formula, symmetry, system, theory, remark, result
monoclinic Ba4AgGe, C2/c, "point defect Ge_{Ag}[0], 24 atoms/cell", PBEsol, "doubtful: the average over energy may be far from the value at the Fermi level itself, and can even change the other way", average DOS within approximately ±0.4 eV of the Fermi level 0.905 states/eV per atom
tetragonal Co2HfSi2, I4/mmm, "point defect Bi_{Hf}, 1 of 5 replaced", PBEsol, -, substitution energy 4.31 eV